Relaxed structures from a DFT study of Tc on Zn's site in ZnO (P63mc)

They can include metastable forms and reference structures, such as a clean host or a free molecule. Learned potentials proposed many of the starting structures, and made any amorphous part.

A periodic cell (O150TcZn149, charge +3, net moment 2 μB), relaxed in HSE06:
300
Lattice="16.2469 0 0 -8.1234 14.0702 0 0 0 15.663" pbc="T T T"
Zn 1.624 4.713 0.004
Zn -1.606 10.307 0.004
Zn 4.854 10.307 0.004
Zn -0.139 1.976 0.086
Zn 3.387 1.976 0.086
Zn -4.857 10.149 0.086
Zn 8.106 10.149 0.086
Zn -3.094 13.203 0.086
Zn 6.343 13.203 0.086
O -6.499 13.133 1.699
O -0.005 1.87 2.017
O 3.254 1.87 2.017
O 6.495 1.874 1.972
O 9.748 1.875 1.967
O 13.001 1.874 1.972
O -1.621 4.686 1.971
O 1.624 4.684 1.98
O 4.87 4.686 1.971
O 8.122 4.691 1.967
O 11.374 4.691 1.967
O -3.252 7.51 1.971
O -0.002 7.504 1.971
O 3.25 7.504 1.971
O 6.5 7.51 1.971
O 9.748 7.509 1.972
O -4.883 10.317 2.017
O -1.63 10.322 1.98
O 1.624 10.32 1.971
O 4.879 10.322 1.98
O 8.131 10.317 2.017
O -3.253 13.14 2.017
O -0.006 13.132 1.971
O 3.255 13.132 1.971
O 6.501 13.14 2.017
Zn 8.13 0.939 2.606
Zn 11.365 0.939 2.606
Zn 1.624 0.96 2.613
Zn -0.002 3.783 2.636
Zn 3.25 3.783 2.636
Zn 6.503 3.758 2.606
Zn 9.748 3.752 2.598
Zn 12.992 3.758 2.606
Zn -1.624 6.567 2.604
Zn 1.624 6.574 2.605
Zn 4.872 6.567 2.604
Zn 8.12 6.559 2.606
Zn 11.375 6.559 2.606
Zn -3.224 9.364 2.636
Zn 0.006 9.376 2.605
Zn 3.242 9.376 2.605
Zn 6.473 9.364 2.636
Zn -4.856 12.184 2.613
Zn -1.598 12.181 2.636
Zn 1.624 12.193 2.604
Zn 4.847 12.181 2.636
Zn 8.104 12.184 2.613
Zn 4.902 0.955 2.66
Zn 14.593 0.955 2.66
Zn 9.748 9.347 2.66
O 1.624 0.908 4.58
O 4.874 0.939 4.62
O 8.121 0.937 4.584
O 11.374 0.937 4.585
O 14.621 0.939 4.62
O 0.003 3.751 4.605
O 3.245 3.751 4.605
O 6.497 3.751 4.585
O 9.748 3.752 4.579
O 12.999 3.751 4.585
O -1.626 6.566 4.584
O 1.624 6.566 4.585
O 4.875 6.566 4.584
O 8.123 6.568 4.585
O 11.372 6.568 4.585
O -3.25 9.384 4.605
O -0.001 9.381 4.585
O 3.25 9.381 4.585
O 6.498 9.384 4.605
O 9.748 9.38 4.62
O -4.901 12.21 4.58
O -1.628 12.192 4.605
O 1.624 12.196 4.584
O 4.877 12.192 4.605
O 8.149 12.21 4.58
Zn -0.002 1.883 5.22
Zn 3.25 1.883 5.22
Zn 6.514 1.885 5.228
Zn 9.748 1.879 5.21
Zn 12.981 1.885 5.228
Zn -1.632 4.695 5.219
Zn 1.624 4.703 5.229
Zn 4.881 4.695 5.219
Zn 8.126 4.689 5.21
Zn 11.37 4.689 5.21
Zn -3.249 7.496 5.219
Zn 0 7.505 5.212
Zn 3.249 7.505 5.212
Zn 6.498 7.496 5.219
Zn 9.748 7.486 5.228
Zn -4.87 10.314 5.22
Zn -1.614 10.312 5.229
Zn 1.624 10.318 5.212
Zn 4.863 10.312 5.229
Zn 8.118 10.314 5.22
Zn -3.244 13.131 5.22
Zn 0.007 13.136 5.219
Zn 3.242 13.136 5.219
Zn 6.492 13.131 5.22
Zn -6.499 13.133 5.288
O -0.005 1.882 7.208
O 3.254 1.882 7.208
O 6.502 1.879 7.208
O 9.748 1.878 7.193
O 12.993 1.879 7.208
O -1.629 4.691 7.201
O 1.624 4.69 7.21
O 4.878 4.691 7.201
O 8.124 4.69 7.193
O 11.371 4.69 7.193
O -3.251 7.5 7.201
O -0.001 7.504 7.195
O 3.249 7.504 7.195
O 6.499 7.5 7.201
O 9.748 7.5 7.208
O -4.872 10.312 7.208
O -1.625 10.319 7.21
O 1.624 10.319 7.195
O 4.874 10.319 7.21
O 8.121 10.312 7.208
O -3.243 13.134 7.208
O 0.003 13.136 7.201
O 3.246 13.136 7.201
O 6.491 13.134 7.208
O -6.499 13.133 7.309
Zn 4.888 0.947 7.821
Zn 8.131 0.941 7.823
Zn 11.364 0.941 7.823
Zn 14.608 0.947 7.821
Zn 1.624 1.003 7.806
Zn -0.008 3.772 7.824
Zn 3.256 3.772 7.824
Zn 6.505 3.758 7.823
Zn 9.748 3.752 7.816
Zn 12.991 3.758 7.823
Zn -1.622 6.568 7.82
Zn 1.624 6.574 7.821
Zn 4.87 6.568 7.82
Zn 8.121 6.558 7.823
Zn 11.374 6.558 7.823
Zn -3.236 9.365 7.824
Zn 0.006 9.377 7.821
Zn 3.242 9.377 7.821
Zn 6.485 9.365 7.824
Zn 9.748 9.364 7.821
Zn -4.818 12.162 7.806
Zn -1.605 12.191 7.824
Zn 1.624 12.191 7.82
Zn 4.853 12.191 7.824
Zn 8.067 12.162 7.806
O 4.875 0.939 9.817
O 8.124 0.937 9.811
O 11.371 0.937 9.811
O 14.621 0.939 9.817
O -0.001 3.756 9.816
O 3.249 3.756 9.816
O 6.498 3.754 9.811
O 9.748 3.752 9.804
O 12.998 3.754 9.811
O -1.622 6.568 9.807
O 1.624 6.568 9.807
O 4.871 6.568 9.807
O 8.121 6.566 9.811
O 11.374 6.566 9.811
O -3.247 9.379 9.816
O 0.001 9.38 9.807
O 3.248 9.38 9.807
O 6.495 9.379 9.816
O 9.748 9.379 9.817
O -1.622 12.193 9.816
O 1.624 12.191 9.807
O 4.87 12.193 9.816
O 1.624 0.958 9.852
O -4.857 12.185 9.852
O 8.106 12.185 9.852
Zn -6.499 13.133 9.964
Zn -0.035 1.904 10.426
Zn 3.283 1.904 10.426
Zn 6.515 1.886 10.426
Zn 9.748 1.881 10.426
Zn 12.98 1.886 10.426
Zn -1.633 4.7 10.425
Zn 1.624 4.703 10.426
Zn 4.881 4.7 10.425
Zn 8.127 4.688 10.426
Zn 11.368 4.688 10.426
Zn -3.246 7.493 10.425
Zn 0.002 7.506 10.426
Zn 3.246 7.506 10.426
Zn 6.494 7.493 10.425
Zn 9.748 7.485 10.426
Zn -4.868 10.275 10.426
Zn -1.614 10.312 10.426
Zn 1.624 10.316 10.426
Zn 4.863 10.312 10.426
Zn 8.116 10.275 10.426
Zn -3.209 13.149 10.426
Zn 0.011 13.135 10.425
Zn 3.237 13.135 10.425
Zn 6.457 13.149 10.426
O -0.005 1.868 12.439
O 3.253 1.868 12.439
O 6.499 1.877 12.42
O 9.748 1.878 12.415
O 12.997 1.877 12.42
O -1.627 4.688 12.417
O 1.624 4.684 12.42
O 4.875 4.688 12.417
O 8.125 4.689 12.415
O 11.371 4.689 12.415
O -3.253 7.504 12.417
O -0.001 7.504 12.414
O 3.249 7.504 12.414
O 6.501 7.504 12.417
O 9.748 7.504 12.42
O -4.884 10.319 12.439
O -1.631 10.322 12.42
O 1.624 10.319 12.414
O 4.879 10.322 12.42
O 8.132 10.319 12.439
O -3.255 13.14 12.439
O -0.002 13.135 12.417
O 3.25 13.135 12.417
O 6.503 13.14 12.439
Zn 1.624 1.02 12.946
Zn -4.804 12.154 12.946
Zn 8.052 12.154 12.946
Zn 8.133 0.941 13.034
Zn 11.363 0.941 13.034
Zn 4.901 0.954 13.048
Zn 14.594 0.954 13.048
Zn -0.007 3.782 13.036
Zn 3.256 3.782 13.036
Zn 6.506 3.76 13.034
Zn 9.748 3.752 13.036
Zn 12.99 3.76 13.034
Zn -1.621 6.569 13.029
Zn 1.624 6.574 13.034
Zn 4.87 6.569 13.029
Zn 8.12 6.557 13.034
Zn 11.375 6.557 13.034
Zn 9.748 9.348 13.048
Zn -3.227 9.36 13.036
Zn 0.006 9.377 13.034
Zn 3.243 9.377 13.034
Zn 6.476 9.36 13.036
Zn -1.596 12.185 13.036
Zn 1.624 12.19 13.029
Zn 4.844 12.185 13.036
O -6.499 13.133 13.261
O 4.866 0.934 15.042
O 8.121 0.93 15.023
O 11.374 0.93 15.023
O 14.629 0.934 15.042
O 0.008 3.749 15.027
O 3.241 3.749 15.027
O 6.49 3.755 15.023
O 9.748 3.752 15.024
O 13.005 3.755 15.023
O -1.618 6.571 15.018
O 1.624 6.565 15.021
O 4.866 6.571 15.018
O 8.117 6.572 15.023
O 11.379 6.572 15.023
O -3.249 9.389 15.027
O -0.002 9.381 15.021
O 3.25 9.381 15.021
O 6.497 9.389 15.027
O 9.748 9.389 15.042
O -1.632 12.189 15.027
O 1.624 12.186 15.018
O 4.881 12.189 15.027
O 1.624 0.878 15.191
O -4.927 12.225 15.191
O 8.175 12.225 15.191
Tc -6.499 13.133 15.377
Zn 9.748 1.879 15.649
Zn 8.125 4.689 15.649
Zn 11.37 4.689 15.649
Zn 6.539 1.9 15.658
Zn 12.956 1.9 15.658
Zn -1.635 4.713 15.654
Zn 4.883 4.713 15.654
Zn -3.235 7.485 15.654
Zn 0.006 7.508 15.652
Zn 3.242 7.508 15.652
Zn 6.484 7.485 15.654
Zn 9.748 7.457 15.658
Zn 1.624 10.311 15.652
Zn 0.024 13.13 15.654
Zn 3.224 13.13 15.654

A periodic cell (O150TcZn149, charge +2, net moment 1 μB), relaxed in HSE06:
300
Lattice="16.2469 0 0 -8.1234 14.0702 0 0 0 15.663" pbc="T T T"
Zn 1.622 4.704 0.001
Zn -1.607 10.308 0.005
Zn 4.861 10.313 0.001
Zn -0.085 1.935 0.068
Zn 3.315 1.935 0.059
Zn -4.856 10.174 0.077
Zn 8.106 10.232 0.059
Zn -3.116 13.188 0.077
Zn 6.404 13.177 0.068
O -6.496 13.13 1.766
O -0.005 1.872 2.017
O 3.252 1.872 2.008
O 6.495 1.875 1.975
O 9.746 1.876 1.972
O 12.997 1.877 1.976
O -1.622 4.687 1.976
O 1.623 4.687 1.98
O 4.869 4.687 1.975
O 8.121 4.692 1.971
O 11.372 4.692 1.972
O -3.25 7.508 1.976
O -0.001 7.504 1.975
O 3.249 7.504 1.974
O 6.499 7.509 1.975
O 9.747 7.508 1.975
O -4.877 10.315 2.017
O -1.627 10.319 1.983
O 1.625 10.32 1.975
O 4.876 10.321 1.98
O 8.128 10.318 2.008
O -3.248 13.136 2.017
O -0.004 13.131 1.976
O 3.253 13.132 1.976
O 6.5 13.138 2.017
Zn 1.625 0.915 2.584
Zn 8.127 0.939 2.606
Zn 11.366 0.939 2.605
Zn 4.89 0.952 2.644
Zn 14.601 0.95 2.644
Zn 0 3.769 2.627
Zn 3.247 3.769 2.625
Zn 6.5 3.757 2.605
Zn 9.747 3.753 2.6
Zn 12.993 3.757 2.605
Zn -1.623 6.565 2.606
Zn 1.625 6.571 2.605
Zn 4.872 6.567 2.604
Zn 8.12 6.563 2.605
Zn 11.373 6.563 2.606
Zn -3.23 9.369 2.633
Zn 0.006 9.377 2.606
Zn 3.245 9.378 2.605
Zn 6.483 9.374 2.625
Zn 9.744 9.359 2.644
Zn -4.888 12.202 2.595
Zn -1.606 12.183 2.633
Zn 1.626 12.193 2.606
Zn 4.86 12.186 2.627
Zn 8.144 12.205 2.584
O 1.625 0.913 4.574
O 4.875 0.939 4.613
O 8.121 0.938 4.587
O 11.372 0.938 4.587
O 14.619 0.94 4.613
O 0.002 3.753 4.602
O 3.246 3.752 4.6
O 6.497 3.752 4.586
O 9.747 3.753 4.583
O 12.997 3.753 4.587
O -1.626 6.566 4.588
O 1.624 6.566 4.587
O 4.874 6.566 4.586
O 8.123 6.568 4.586
O 11.372 6.568 4.587
O -3.248 9.382 4.606
O 0 9.38 4.588
O 3.249 9.38 4.587
O 6.497 9.383 4.6
O 9.748 9.379 4.613
O -4.894 12.206 4.58
O -1.625 12.192 4.606
O 1.624 12.195 4.588
O 4.874 12.192 4.602
O 8.145 12.207 4.574
Zn 0.002 1.878 5.206
Zn 3.245 1.879 5.208
Zn 6.509 1.883 5.223
Zn 9.747 1.879 5.212
Zn 12.985 1.883 5.223
Zn -1.63 4.692 5.218
Zn 1.624 4.699 5.224
Zn 4.878 4.693 5.216
Zn 8.124 4.69 5.211
Zn 11.37 4.689 5.211
Zn -3.25 7.497 5.219
Zn 0 7.504 5.213
Zn 3.249 7.504 5.212
Zn 6.498 7.499 5.216
Zn 9.747 7.492 5.223
Zn -4.871 10.318 5.212
Zn -1.616 10.313 5.228
Zn 1.625 10.318 5.214
Zn 4.866 10.314 5.224
Zn 8.119 10.321 5.208
Zn -3.248 13.13 5.212
Zn 0.006 13.136 5.219
Zn 3.245 13.136 5.218
Zn 6.498 13.129 5.206
Zn -6.5 13.133 5.265
O -0.004 1.881 7.199
O 3.253 1.881 7.2
O 6.502 1.878 7.206
O 9.747 1.878 7.197
O 12.993 1.879 7.206
O -1.629 4.691 7.202
O 1.624 4.691 7.207
O 4.877 4.691 7.201
O 8.124 4.69 7.196
O 11.371 4.69 7.197
O -3.251 7.5 7.203
O -0.001 7.504 7.198
O 3.249 7.504 7.197
O 6.499 7.501 7.201
O 9.747 7.5 7.206
O -4.872 10.313 7.205
O -1.624 10.318 7.21
O 1.625 10.319 7.198
O 4.873 10.318 7.207
O 8.121 10.313 7.2
O -3.244 13.133 7.205
O 0.003 13.136 7.203
O 3.246 13.136 7.202
O 6.493 13.133 7.199
O -6.498 13.132 7.284
Zn 4.883 0.946 7.817
Zn 8.129 0.941 7.825
Zn 11.366 0.941 7.824
Zn 14.612 0.944 7.815
Zn 1.624 0.991 7.799
Zn -0.006 3.766 7.821
Zn 3.254 3.766 7.822
Zn 6.502 3.757 7.824
Zn 9.747 3.753 7.82
Zn 12.992 3.756 7.824
Zn -1.622 6.567 7.822
Zn 1.625 6.571 7.822
Zn 4.871 6.568 7.821
Zn 8.121 6.56 7.824
Zn 11.373 6.56 7.825
Zn -3.239 9.367 7.822
Zn 0.006 9.377 7.824
Zn 3.245 9.378 7.823
Zn 6.489 9.369 7.822
Zn 9.746 9.369 7.817
Zn -4.829 12.168 7.804
Zn -1.608 12.192 7.822
Zn 1.625 12.192 7.822
Zn 4.859 12.193 7.821
Zn 8.077 12.168 7.799
O 4.872 0.94 9.812
O 8.123 0.938 9.812
O 11.372 0.938 9.812
O 14.622 0.938 9.81
O 1.624 0.954 9.835
O 0 3.754 9.811
O 3.248 3.755 9.812
O 6.497 3.753 9.811
O 9.747 3.753 9.807
O 12.997 3.753 9.812
O -1.622 6.567 9.809
O 1.625 6.567 9.809
O 4.871 6.568 9.808
O 8.121 6.567 9.811
O 11.373 6.567 9.812
O -3.246 9.377 9.813
O 0.002 9.379 9.81
O 3.249 9.38 9.809
O 6.496 9.38 9.812
O 9.746 9.381 9.812
O -4.86 12.186 9.847
O -1.621 12.192 9.813
O 1.625 12.192 9.809
O 4.872 12.193 9.811
O 8.109 12.186 9.836
Zn -6.501 13.134 10.026
Zn -0.028 1.898 10.431
Zn 3.274 1.898 10.433
Zn 6.509 1.884 10.43
Zn 9.748 1.88 10.43
Zn 12.987 1.882 10.429
Zn -1.63 4.695 10.428
Zn 1.623 4.698 10.429
Zn 4.878 4.697 10.428
Zn 8.125 4.689 10.429
Zn 11.369 4.688 10.43
Zn -3.246 7.494 10.429
Zn 0.002 7.504 10.43
Zn 3.247 7.505 10.43
Zn 6.494 7.497 10.428
Zn 9.747 7.491 10.43
Zn -4.869 10.278 10.427
Zn -1.616 10.313 10.43
Zn 1.625 10.316 10.43
Zn 4.866 10.315 10.429
Zn 8.116 10.286 10.433
Zn -3.212 13.148 10.427
Zn 0.011 13.134 10.429
Zn 3.242 13.134 10.428
Zn 6.466 13.146 10.432
O -0.007 1.875 12.428
O 3.252 1.876 12.43
O 6.496 1.875 12.422
O 9.746 1.878 12.418
O 12.997 1.876 12.421
O -1.628 4.688 12.418
O 1.623 4.686 12.421
O 4.875 4.69 12.418
O 8.123 4.69 12.417
O 11.37 4.69 12.418
O -3.251 7.501 12.419
O -0.001 7.504 12.418
O 3.249 7.504 12.417
O 6.499 7.504 12.418
O 9.747 7.507 12.422
O -4.876 10.309 12.43
O -1.628 10.32 12.422
O 1.625 10.319 12.418
O 4.877 10.322 12.421
O 8.125 10.316 12.431
O -3.243 13.138 12.43
O 0.002 13.135 12.419
O 3.249 13.136 12.418
O 6.496 13.139 12.428
Zn 8.128 0.941 13.04
Zn 11.366 0.941 13.039
Zn 1.621 1.027 13.016
Zn -0.008 3.773 13.042
Zn 3.254 3.776 13.04
Zn 6.502 3.757 13.038
Zn 9.747 3.753 13.041
Zn 12.991 3.756 13.039
Zn -1.621 6.565 13.037
Zn 1.625 6.571 13.038
Zn 4.871 6.568 13.037
Zn 8.12 6.56 13.038
Zn 11.373 6.56 13.039
Zn -3.229 9.36 13.041
Zn 0.006 9.377 13.039
Zn 3.245 9.378 13.038
Zn 6.481 9.364 13.04
Zn -4.804 12.153 12.952
Zn -1.597 12.187 13.041
Zn 1.627 12.192 13.037
Zn 4.852 12.19 13.042
Zn 8.045 12.153 13.016
Zn 14.604 0.949 13.053
Zn 4.888 0.951 13.051
Zn 9.744 9.361 13.051
O -6.488 13.126 13.176
O 4.858 0.933 15.042
O 8.117 0.933 15.028
O 11.371 0.934 15.027
O 14.625 0.936 15.043
O 0.004 3.745 15.031
O 3.241 3.745 15.03
O 6.491 3.754 15.026
O 9.745 3.754 15.027
O 13 3.755 15.027
O -1.618 6.565 15.024
O 1.625 6.564 15.025
O 4.87 6.569 15.024
O 8.117 6.572 15.026
O 11.374 6.574 15.028
O -3.244 9.38 15.031
O 0.001 9.38 15.026
O 3.252 9.381 15.025
O 6.5 9.391 15.03
O 9.745 9.396 15.042
O -1.622 12.189 15.031
O 1.629 12.189 15.024
O 4.882 12.194 15.031
O 1.605 0.925 15.123
O 8.125 12.218 15.123
O -4.86 12.186 15.153
Tc -6.444 13.101 15.328
Zn 6.518 1.894 15.659
Zn 9.745 1.879 15.652
Zn 12.971 1.891 15.659
Zn -1.631 4.7 15.658
Zn 4.876 4.703 15.657
Zn 8.122 4.691 15.652
Zn 11.369 4.691 15.652
Zn -3.237 7.483 15.659
Zn 0.005 7.505 15.655
Zn 3.245 7.506 15.654
Zn 6.489 7.496 15.657
Zn 9.743 7.478 15.658
Zn 1.627 10.313 15.655
Zn 0.024 13.132 15.659
Zn 3.238 13.133 15.658

A periodic cell (O150TcZn149, charge +1, net moment 4 μB), relaxed in HSE06:
300
Lattice="16.2469 0 0 -8.1234 14.0702 0 0 0 15.663" pbc="T T T"
O 0.002 1.877 1.979
O 3.251 1.878 1.981
O 6.499 1.873 1.978
O 9.747 1.872 1.976
O 12.998 1.877 1.981
O -1.625 4.691 1.98
O 1.627 4.691 1.981
O 4.879 4.693 1.977
O 8.123 4.673 1.989
O 11.37 4.692 1.971
O -3.258 7.502 1.976
O -0.005 7.506 1.976
O 3.246 7.506 1.978
O 6.483 7.513 1.989
O 9.753 7.508 1.983
O -4.881 10.313 1.976
O -1.631 10.315 1.979
O 1.62 10.317 1.98
O 4.87 10.32 1.976
O 8.124 10.315 1.971
O -6.499 13.133 1.98
O -3.251 13.128 1.976
O -0.003 13.129 1.98
O 3.245 13.13 1.977
O 6.5 13.133 1.981
Zn 8.117 6.563 2.194
Zn 1.625 0.94 2.602
Zn 4.87 0.93 2.598
Zn 8.124 0.931 2.602
Zn 11.377 0.933 2.597
Zn 14.625 0.94 2.603
Zn 6.477 3.732 2.608
Zn 9.773 3.733 2.601
Zn 0.001 3.752 2.602
Zn 3.246 3.751 2.604
Zn 13.002 3.751 2.601
Zn -1.626 6.566 2.598
Zn 1.615 6.567 2.598
Zn 4.845 6.558 2.608
Zn 11.388 6.555 2.612
Zn -3.252 9.379 2.602
Zn -0.005 9.381 2.602
Zn 3.243 9.385 2.602
Zn 6.494 9.412 2.601
Zn 9.746 9.399 2.612
Zn -4.875 12.194 2.598
Zn -1.627 12.19 2.602
Zn 1.622 12.193 2.602
Zn 4.872 12.201 2.597
Zn 8.124 12.2 2.601
O 1.628 0.942 4.588
O 4.868 0.931 4.584
O 8.126 0.938 4.589
O 11.384 0.936 4.582
O 14.628 0.942 4.588
O 6.494 3.741 4.594
O 9.764 3.74 4.585
O 0.005 3.754 4.588
O 3.259 3.758 4.592
O 12.998 3.754 4.588
O -1.632 6.564 4.583
O 1.615 6.565 4.584
O 4.861 6.568 4.594
O 11.355 6.56 4.594
O -3.261 9.374 4.588
O -0.005 9.379 4.587
O 3.25 9.383 4.589
O 6.496 9.401 4.585
O 9.733 9.368 4.594
O -4.88 12.19 4.583
O -1.628 12.191 4.587
O 1.624 12.194 4.587
O 4.877 12.205 4.582
O 8.125 12.195 4.588
Zn 6.489 1.846 5.217
Zn 9.762 1.848 5.218
Zn 0.004 1.879 5.212
Zn 3.25 1.877 5.212
Zn 13.005 1.875 5.212
Zn 8.134 4.548 5.25
Zn -1.619 4.69 5.211
Zn 1.626 4.691 5.212
Zn 4.873 4.69 5.229
Zn 11.385 4.684 5.231
Zn -3.245 7.502 5.218
Zn -0.01 7.505 5.21
Zn 3.218 7.512 5.217
Zn 6.381 7.585 5.25
Zn -4.874 10.324 5.218
Zn -1.631 10.315 5.212
Zn 1.617 10.32 5.213
Zn 4.856 10.345 5.218
Zn 8.124 10.333 5.231
Zn -6.496 13.138 5.211
Zn -3.254 13.124 5.21
Zn -0.003 13.125 5.213
Zn 3.248 13.132 5.209
Zn 6.501 13.139 5.212
Zn 9.818 7.545 5.292
O 8.068 6.535 5.44
O 6.492 1.845 7.199
O 9.774 1.827 7.199
O 0.009 1.882 7.198
O 3.259 1.885 7.198
O 13.007 1.875 7.199
O -1.607 4.691 7.197
O 1.636 4.695 7.198
O 4.896 4.703 7.215
O 11.399 4.685 7.214
O -3.22 7.504 7.199
O -0.001 7.508 7.194
O 3.219 7.515 7.199
O -4.859 10.345 7.199
O -1.627 10.317 7.196
O 1.617 10.32 7.197
O 8.132 10.345 7.214
O 4.845 10.366 7.199
O -6.489 13.147 7.197
O -3.246 13.13 7.194
O -0.002 13.126 7.197
O 3.244 13.13 7.193
O 6.502 13.142 7.199
O 8.191 4.465 7.28
O 9.886 7.584 7.277
O 6.337 7.676 7.28
Tc 7.994 6.492 7.532
Zn 4.865 0.921 7.831
Zn 8.13 0.925 7.826
Zn 11.401 0.916 7.834
Zn 14.636 0.946 7.826
Zn 1.633 0.95 7.825
Zn 13.034 3.744 7.831
Zn 0.014 3.754 7.825
Zn 3.251 3.753 7.827
Zn -1.608 6.563 7.83
Zn 1.605 6.567 7.831
Zn -3.249 9.381 7.822
Zn -0.004 9.382 7.822
Zn 3.241 9.393 7.826
Zn -4.868 12.211 7.83
Zn -1.626 12.19 7.822
Zn 1.622 12.193 7.823
Zn 4.869 12.231 7.834
Zn 8.134 12.231 7.831
Zn 6.46 3.685 7.871
Zn 9.865 3.658 7.891
Zn 4.796 6.567 7.871
Zn 11.438 6.552 7.865
Zn 9.768 9.444 7.865
Zn 6.476 9.529 7.891
O 8.078 6.541 9.593
O 1.629 0.943 9.81
O 4.872 0.934 9.815
O 8.126 0.935 9.813
O 11.38 0.936 9.818
O 14.628 0.942 9.811
O 6.488 3.741 9.842
O 13.009 3.748 9.814
O 0.006 3.754 9.81
O 3.25 3.753 9.81
O -1.627 6.565 9.815
O 1.62 6.567 9.815
O 4.858 6.564 9.842
O 11.372 6.553 9.844
O -3.255 9.377 9.809
O -0.004 9.379 9.809
O 3.248 9.384 9.813
O 9.736 9.386 9.844
O -4.877 12.193 9.815
O -1.628 12.192 9.809
O 1.625 12.195 9.81
O 4.876 12.202 9.818
O 8.126 12.207 9.814
O 9.769 3.739 9.858
O 6.498 9.405 9.858
Zn 0.005 1.879 10.437
Zn 3.251 1.877 10.439
Zn 13.006 1.873 10.443
Zn -1.615 4.69 10.441
Zn 1.626 4.691 10.439
Zn 8.126 4.677 10.404
Zn -3.245 7.509 10.445
Zn -0.005 7.507 10.44
Zn 6.488 7.513 10.405
Zn 9.723 7.49 10.372
Zn -4.868 10.32 10.445
Zn -1.628 10.317 10.433
Zn 1.617 10.32 10.434
Zn -6.494 13.142 10.441
Zn -3.25 13.127 10.44
Zn -0.003 13.125 10.434
Zn 3.246 13.131 10.444
Zn 6.5 13.141 10.443
Zn 6.499 1.853 10.451
Zn 9.752 1.85 10.457
Zn 4.863 4.684 10.455
Zn 11.399 4.679 10.463
Zn 3.229 7.516 10.451
Zn 4.853 10.335 10.457
Zn 8.127 10.346 10.463
O 0.002 1.878 12.422
O 3.251 1.878 12.424
O 6.5 1.87 12.432
O 9.745 1.868 12.437
O 12.999 1.875 12.426
O -1.623 4.69 12.425
O 1.626 4.691 12.424
O 4.872 4.689 12.435
O 8.122 4.706 12.398
O 11.378 4.685 12.441
O -3.253 7.506 12.427
O -0.004 7.504 12.424
O 3.244 7.509 12.432
O 6.512 7.496 12.398
O 9.718 7.487 12.377
O -4.875 10.315 12.427
O -1.628 10.317 12.419
O 1.62 10.318 12.42
O 4.866 10.32 12.437
O 8.122 10.325 12.441
O -6.498 13.135 12.425
O -3.251 13.13 12.424
O -0.003 13.129 12.42
O 3.247 13.131 12.427
O 6.499 13.134 12.426
Zn 1.625 0.941 13.048
Zn 4.869 0.933 13.049
Zn 14.626 0.941 13.049
Zn 6.499 3.748 13.029
Zn 9.747 3.748 13.029
Zn 0.002 3.752 13.048
Zn -1.627 6.565 13.048
Zn 1.618 6.565 13.049
Zn 4.87 6.569 13.029
Zn 11.363 6.57 13.019
Zn -3.247 9.382 13.05
Zn -0.004 9.381 13.045
Zn 6.494 9.382 13.029
Zn 9.747 9.371 13.019
Zn -4.877 12.194 13.047
Zn -1.627 12.191 13.045
Zn 1.621 12.193 13.047
Zn 8.121 0.926 13.054
Zn 11.378 0.935 13.052
Zn 3.244 3.749 13.052
Zn 13.007 3.748 13.055
Zn 8.118 6.564 13.07
Zn 3.238 9.385 13.054
Zn 4.874 12.201 13.052
Zn 8.124 12.206 13.055
O 1.625 0.939 15.033
O 4.869 0.935 15.034
O 8.122 0.935 15.038
O 11.377 0.937 15.036
O 14.624 0.94 15.033
O 6.492 3.745 15.023
O 9.751 3.746 15.023
O 0.001 3.752 15.033
O 3.247 3.751 15.037
O 13 3.751 15.038
O -1.627 6.564 15.033
O 1.619 6.564 15.034
O 4.864 6.565 15.023
O 11.373 6.565 15.015
O -3.253 9.378 15.035
O -0.004 9.38 15.031
O 3.245 9.381 15.038
O 6.494 9.387 15.023
O 9.747 9.382 15.015
O -4.877 12.194 15.033
O -1.627 12.192 15.031
O 1.622 12.193 15.032
O 4.875 12.199 15.036
O 8.123 12.198 15.038
O 8.118 6.564 15.09
Zn 8.122 4.639 15.619
Zn 4.868 4.687 15.648
Zn 11.378 4.688 15.643
Zn 6.454 7.529 15.62
Zn 9.786 7.526 15.618
Zn 8.124 10.325 15.643
Zn 0.001 1.877 15.657
Zn 3.246 1.874 15.658
Zn 6.493 1.863 15.653
Zn 9.752 1.864 15.651
Zn 13.002 1.874 15.658
Zn -1.621 4.689 15.657
Zn 1.621 4.689 15.658
Zn -3.245 7.503 15.651
Zn -0.005 7.506 15.653
Zn 3.235 7.506 15.653
Zn -4.873 10.323 15.651
Zn -1.627 10.317 15.656
Zn 1.617 10.319 15.657
Zn 4.865 10.328 15.651
Zn -6.498 13.137 15.657
Zn -3.25 13.128 15.653
Zn -0.003 13.126 15.657
Zn 3.245 13.13 15.655
Zn 6.499 13.138 15.658
